{"compound": "short-circuited TiN(111)/Hf0.5Zr0.5O2(001)/TiN(111) capacitor with a polar Pca2_1 film and Ti-terminated electrodes", "system": "8 cation planes thick, ordered alloy, at +1% biaxial strain, rock-salt TiN strained to fit the film, abrupt single-domain model, polarization counted from cubic fluorite", "method": "spin-polarized r2SCAN+rVV10 on geometries relaxed without spin", "remark": "the same calculation in r2SCAN+rVV10 missed its lab check; includes any change in the interface's bonding", "n-type Schottky barrier for P away from the electrode relative to P toward it [eV]": 0.08}
{"compound": "the reaction Ni(NO)* → Ni* + NO* on Ni/Si-terminated NiSi(010) (axes b < a < c)", "method": "harmonic transition-state theory on RPBE//rev-vdW-DF2", "log10(k_1/s⁻¹), forward step, T = 200 °C": 8.5, "log10(k_1/s⁻¹), forward step, T = 300 °C": 9.3, "log10(k_1/s⁻¹), forward step, T = 400 °C": 9.8, "300 °C reverse rate constant per site at unit coverages, log10(k/s⁻¹)": 5.8}
{"compound": "outward diffusion of B at the Rh(110) surface", "system": "1.6 B atoms/nm², from its most stable site up to 2.15 Å deep to that on the surface", "method": "rev-vdW-DF2 + harmonic transition-state theory", "remark": "not checked against measurements; a host atom moved far off its site", "log₁₀ rate constant (s⁻¹) at 200 °C": 10.8, "log₁₀ rate constant (s⁻¹) at 300 °C": 11.2, "log₁₀ rate constant (s⁻¹) at 400 °C": 11.4}
{"compound": "silicon-I", "system": "substitutional sulfur, charge +1, spin 1/2, about Td symmetry, nucleus: Si with 4 Si at 2.34 to 2.37 Å, 2.34 Å from the atom with the most spin, mean of 12 alike", "method": "HSE06", "remark": "the isotropic part lacks core polarization", "²⁹Si principal hyperfine coupling constant (smallest in magnitude) [MHz]": 5.32, "median-magnitude eigenvalue of A(²⁹Si) [MHz]": 5.37, "²⁹Si principal hyperfine coupling constant of largest magnitude [MHz]": 5.83}
{"compound": "Ag adatom on Ni(100)", "method": "RPBE", "remark": "the same calculation in r2SCAN+rVV10 missed its lab check on barriers", "hopping barrier along the easiest diffusion direction [eV]": 0.317}
{"compound": "decomposition of Nb(CH3)3Cl2* to Nb(CH3)2Cl2* + CH3* on Si-terminated NbSi2(10-12) with an overlayer of 13.7 Si atoms nm⁻²", "system": "1.53 nm² cell", "method": "harmonic transition-state theory on optB88-vdW//rev-vdW-DF2", "remark": "the same calculation in rev-vdW-DF2 missed its lab check on clean surfaces' barriers; the layer has a lower arrangement that the search missed; the barrier may be too high, as the path starts above the reactants' lowest state; may be too fast, as any rise to the separated fragments isn't counted", "log10 of the reactive sticking probability at 300 °C": -4.4}
{"compound": "cubic Y2O3", "space_group": "Ia-3", "system": "interstitial O, net spin 1 μB at charge +1 and 0 μB at charge 0", "method": "HISS", "remark": "this method missed its lab check", "(+/0) level relative to the valence band maximum [eV]": 1.26, "donor ionization energy (+/0) [eV]": 5.16}
{"compound": "baddeleyite-type hafnium dioxide", "system": "yttrium replacing hafnium neighboring zirconium replacing hafnium, charge +1, spin 1, about C1 symmetry, nucleus: Y with 7 O at 2.16 to 2.37 Å, part of the defect, 2.37 Å from the atom with the most spin", "method": "PBEsol on HSE06 geometries", "Voronoi spin population of the atom [electrons]": -0.004}
{"compound": "clean monoclinic ZrO2(-111) slab", "system": "surface Zr atom (bonded to 6 O, and to S of the adsorbate; 1.1 Å below the adsorbate-free surface's top heavy atom) beside intact adsorbed BuSH, coverage 0.75 per nm²", "method": "r2SCAN+rVV10", "remark": "at best metastable, as a reacted form is lower", "shortest Zr–O bond [Å]": 2.09, "max. Zr-O bond distance [Å]": 2.29, "Zr–S bond length to the adsorbate [Å]": 2.82}
{"compound": "strontium-doped HfO2 in the polar Pca2_1 phase, Sr on 6.25% of cation sites with compensating V_O on 3.12% of O sites", "system": "(111) film at 0% biaxial strain, one quasi-random Hf30Sr2O62 cell, uniform polarization reversal through the tetragonal structure", "method": "PBEsol", "remark": "the same calculation in r2SCAN+rVV10 missed its lab check; the tetragonal structure is distorted; real films switch at far lower fields", "intrinsic coercive field for forward switching, from the steepest slope of the energy path [MV/cm]": 15.4, "intrinsic E_c from the steepest slope of the path (backward) [MV/cm]": 8.5}
{"compound": "H-covered AlN(000-1)", "system": "reaction InCH3(g) + H* → InH(CH3)* (insertion in a surface bond) at a surface N atom, H on three top atoms in four, 1.00 nm² cell", "method": "HSE06-D3(BJ)//r2SCAN+rVV10", "remark": "not checked against measurements", "ΔE_ads of the pre-reaction complex (negative when bound) [eV]": -1.34, "ΔE_rxn (separated reactants → product) [eV]": -1.07}
{"compound": "gaseous CoCp(py)", "system": "name: (cyclopentadienyl)(pyridine)cobalt", "method": "binary-encounter-Bethe (BEB) theory on G0W0 levels//ωB97X-D3(BJ)", "remark": "not checked against measurements", "total ionisation cross section σ_ion for 50 eV electrons [Å²]": 29.9, "total ionisation cross section σ_ion for 70 eV electrons [Å²]": 31.8, "total ionisation cross section σ_ion for 100 eV electrons [Å²]": 31.3, "total ionisation cross section σ_ion for 200 eV electrons [Å²]": 25.7, "total ionisation cross section σ_ion for 500 eV electrons [Å²]": 15.7, "total ionisation cross section σ_ion for 1000 eV electrons [Å²]": 9.68}
{"compound": "F_O in amorphous Ga-Zn oxide (Ga:Zn = 1:5)", "system": "mean over sites", "method": "HSE06", "remark": "a learned potential made the glass; not checked against measurements; some of its traps are shallow in r2SCAN, and may ionise in a larger cell", "(+/-) level's depth below the conduction band minimum [eV]": -0.41}
{"compound": "amorphous form of Ga2O3", "system": "O atom (bonded to 3 Ga at 1.83 to 1.89 Å) (the 2nd highest in coupling of 3 such), defect-free, quenched sample 6", "method": "HSE06 on r2SCAN geometries", "remark": "such values missed their lab check; a learned potential made the glass", "¹⁷O NMR quadrupolar coupling parameter C_Q [MHz]": 6.47}
{"compound": "α-gallium(III) nitride", "system": "boron replacing gallium neighboring fluorine replacing nitrogen, charge +1, spin 1/2, about C1 symmetry, nucleus: B with 3 N at 1.53 Å, part of the defect, 3.71 Å from the atom with the most spin", "method": "r2SCAN on HSE06 geometries", "remark": "this charge is never the stable one; in a test radical the isotropic part was over 25% off the all-electron value", "isotropic component of the boron-11 hyperfine interaction [MHz]": -0.18, "axial part b of the boron-11 hyperfine tensor (where A∥ = a + 2b) [MHz]": 0.53}
{"compound": "Si–O scission of SiF-O by HF in water, at a corner of a Si6O9 prism on the edge connecting its two triangles, the other corners carrying H, as a cluster model for SiO2", "system": "3 further explicit waters, etchant at 1 mol/L, associative path", "method": "r2SCAN-D4/SMD//B3LYP-D4", "remark": "this method missed its lab check", "Gibbs free energy change at 25 °C on going from the separated reactants to transition state 4 (breaking of the Si-O bond) [kJ/mol]": 37.5, "product-complex free energy at 25 °C, referenced to the free reactants [kJ/mol]": 20.4}
{"compound": "Ge(100)-(2×1), with one OH and one H on each dimer, and every OH on the same side of the row", "system": "reaction O-H* + SiH(NMe2)3 → O-SiH(NMe2)2* + HNMe2 (first ligand exchange), 1.28 nm² cell", "method": "ωB97M-V//r2SCAN+rVV10", "remark": "not checked against measurements", "adsorption energy of the reactant before it reacts (negative values mean binding) [eV]": -0.84, "energy of reaction between isolated reactants and isolated products [eV]": -0.97, "overall reaction energy at the best site found, separated reactants to separated products [eV]": -1.22, "reaction energy from separated reactants to adsorbed products, before desorption [eV]": -1.23, "desorption energy of the gaseous product [eV]": 0.25}
{"compound": "Ta5N6", "space_group": "P63/mcm", "system": "V_N–C complex, C next to 5 Ta and 1 N", "method": "r2SCAN", "remark": "the real crystal is probably full of vacancies, unlike this ideal one", "minimum C-Ta distance [Å]": 2.08, "minimum C-N distance [Å]": 2.70, "distance from C to the nearest ideal N lattice site (vacant) [Å]": 0.06}
{"compound": "chlorinated α-Al2O3(0001), with 5.1 terminal Cl and 5.1 bridging OH per nm²", "system": "reaction O-H* + Ti(OiPr)4 → O-Ti(OiPr)3* + iPrOH (first ligand exchange), 1.37 nm² cell", "method": "rev-vdW-DF2//r2SCAN+rVV10", "remark": "r2SCAN+rVV10 missed its lab check on barriers; a higher saddle may lie on the way; a lower path may exist; the saddle covers only a later part of the step; the saddle covers only part of the step", "E_a,rev (from adsorbed products) [eV]": 2.00}
{"compound": "a-In-Ga-O (cation ratio In:Ga = 2:1)", "system": "O atom (bonded to 3 In; 3.44 Å from the defect) at interstitial H (charge -1; as H on metal; nearest metals In at 1.8 Å, In at 2.3 Å, Ga at 2.5 Å, In at 3.2 Å and Ga at 3.5 Å)", "method": "LAK on r2SCAN geometries", "remark": "such values missed their lab check; a learned potential made the glass; usually not the lowest form at this charge", "¹⁷O NMR quadrupolar coupling parameter C_Q [MHz]": 2.02}
{"compound": "a-In-Zn-O (cation ratio In:Zn = 5:1)", "system": "In atom (bonded to 7 O; 3.64 Å from the defect) at an O vacancy holding one H (charge +1; as H on metal; the missing O was bonded to 3 In and 1 Zn; nearest metals In at 2.1 Å, In at 2.2 Å, In at 2.6 Å, Zn at 3.3 Å and In at 3.4 Å)", "method": "HSE06 on r2SCAN geometries", "remark": "such values missed their lab check, which had only other elements; a learned potential made the glass", "C_Q(¹¹⁵In) [MHz]": 197}
{"compound": "NiSi2", "space_group": "Fm-3m", "system": "Sn migration by the vacancy mechanism, on Si's site, paired with a vacancy of Si, rich limits set by the pure elements or spontaneous vacancies, ignoring other compounds", "method": "RPBE on r2SCAN geometries", "remark": "the same calculation in r2SCAN missed its lab check; an upper bound; diffusion in real samples may be far faster", "activation energy of diffusion with equilibrium vacancies, Ni-rich [eV]": 0.97, "activation energy of diffusion with equilibrium vacancies, Si-rich [eV]": 1.44}
{"compound": "HfF4(100)", "system": "ligand transfer F* + GaCl3 → Cl* + GaFCl2, which hands Cl to a top Hf atom (originally bonded to 6 F), 1.52 nm² cell", "method": "transition-state theory on RPBE//r2SCAN+rVV10", "remark": "r2SCAN+rVV10 missed its lab check on barriers; a higher saddle may lie on the way; the products lie above the transition state", "base-10 logarithm of the forward rate per unoccupied site in s⁻¹, from the gas at 1 Torr, 250 °C": -6.5, "base-10 logarithm of the forward rate per unoccupied site in s⁻¹, from the gas at 1 Torr, 350 °C": -5.4}
{"compound": "(0001) face of 4H-SiC fully covered with OH, one on each surface Si atom", "system": "ordered monolayer of the aminosilane C15H33NSi (O-H* + R-SiMe2(NMe2) → O-SiMe2R* + HNMe2, R = undec-10-enyl)", "method": "BEEF-vdW on rev-vdW-DF2 geometries", "remark": "this kind of calculation missed its lab check; on the hexagonally stacked one of this polytype's two terraces; at one density or more, the reference surface relaxed to a lower form", "grafting density σ with minimum energy per molecule (σ = 2.04, 2.44 or 3.05) [molecules/nm²]": 2.04}
{"compound": "tungsten disilicide", "space_group": "I4/mmm", "system": "0.2 at.% excess Si", "method": "r2SCAN + dilute-defect thermodynamics", "remark": "this method missed its lab check on diffusion in compounds; a lower path may exist; may not be converged with the cell's size", "E_a = E_f + E_m for diffusion in the ab plane mediated by Si antisite-vacancy pairs at 300 °C, effective value [eV]": 5.46, "effective activation energy of diffusion perpendicular to the c axis at 300 °C, W interstitial mechanism, formation and migration included [eV]": 13.43}
{"compound": "the third intermediate in the aqueous cleavage of the Si-N bond of Si(NHSiH3)F2-NHSiH3 (a cluster model of silicon nitride) by HF", "system": "3 further explicit waters, etchant at 1 mol/L, associative path; at this point: adduct", "method": "B3LYP-D4/C-PCM", "r(Si–N_leaving) [Å]": 1.953, "d(Si–O) of the new bond [Å]": 1.899, "∠(new ligand–central atom–leaving group) [degrees]": 173}
{"compound": "surface reaction SiHCl3* → SiHCl2* + Cl* on silicon-terminated CoSi2(111) precovered with 3.4 acac/nm²", "system": "1.49 nm² cell, acac: acetylacetonate", "method": "harmonic transition-state theory on rev-vdW-DF2", "remark": "this method missed its lab check on clean surfaces' barriers; the layer rearranges into a lower form than its reference; the layer has a lower arrangement that the search missed; the barrier may be too high, as the path starts above the reactants' lowest state; counts from the reactant's rearranged layer; the top may be too high, as its layer is in a higher form than the reactant's; the barrier may be too low, as DFT didn't follow the whole path", "log10(k_1/s⁻¹), forward step, T = 200 °C": -6.8, "log10(k_1/s⁻¹), forward step, T = 300 °C": -3.3, "log10(k_1/s⁻¹), forward step, T = 400 °C": -0.9}
{"compound": "titanium disilicide", "space_group": "Cmcm", "system": "Y solute, rich limits set by the pure elements or spontaneous vacancies, ignoring other compounds", "method": "r2SCAN", "remark": "this method missed its lab check; this route is in doubt", "Ti-rich equilibrium activation enthalpy of diffusion via V_Ti, with its most stable site as the zero of energy [eV]": 8.22, "activation energy for Ti-vacancy-mediated diffusion at equilibrium under Si-rich conditions, referenced to the most stable site [eV]": 6.81}
{"compound": "amorphous Ga-Zn oxide (Ga:Zn = 1:2)", "system": "11 O atoms (those within 4 Å of the defect) at an O vacancy (charge +2; the missing O was bonded to 1 Ga and 3 Zn; nearest metals Ga at 2.1 Å, Zn at 2.4 Å, Zn at 2.4 Å, Zn at 2.6 Å and Zn at 3.3 Å)", "method": "r2SCAN", "remark": "not checked against measurements; a learned potential made the glass; includes a lasting rearrangement of the glass; without the cell's charged background, about 0.2 eV higher per unit of positive charge", "initial-state contribution to the mean oxygen 1s binding-energy shift from the same atoms in the absence of the defect [eV]": -0.02}
{"compound": "gaseous SiEt(OMe)2", "system": "name: ethyldimethoxosilicon", "method": "G0W0@ωB97X-D3(BJ)//ωB97X-D3(BJ)", "remark": "not checked against measurements", "binding energy of occupied level 13 counted down from the HOMO, degenerate levels counted once [eV]": 15.1, "binding energy of occupied level 14 counted down from the HOMO, degenerate levels counted once [eV]": 15.6, "binding energy of occupied level 15 counted down from the HOMO, degenerate levels counted once [eV]": 15.8, "binding energy of occupied level 16 counted down from the HOMO, degenerate levels counted once [eV]": 16.4, "binding energy of occupied level 17 counted down from the HOMO, degenerate levels counted once [eV]": 17.6, "binding energy of occupied level 18 counted down from the HOMO, degenerate levels counted once [eV]": 20.4}
{"compound": "bare tetragonal SrTiO3(001), TiO2-ended", "system": "ordered monolayer of the alcohol C10H5F17O (R-OH → RO* + H*, R = 1H,1H,2H,2H-perfluorodecyl, H* on a surface anion), 3.3 molecules per nm², 1 per cell", "method": "rev-vdW-DF2", "remark": "not checked against measurements", "energy change per molecule on reaction of the gas with the uncoated surface (negative if energy is released) [eV]": -1.95, "areal reaction energy ΔE/A (uncoated surface and gas as reference, ΔE < 0 favorable) [eV/nm²]": -6.5}
{"compound": "reaction Ru(cymene)(chd)* → Ru(chd)* + cymene* on Ru(10-15)", "system": "chd: 1,3-cyclohexadiene, cymene: p-cymene", "method": "optB88-vdW//rev-vdW-DF2", "remark": "the same calculation in rev-vdW-DF2 missed its lab check; an adsorbate's ring lies on the surface, and has nearly left its metal; the barrier may be too low, as DFT didn't follow the whole path", "E_TS − E_IS, with the adsorbed reactant as initial state [eV]": 0.67}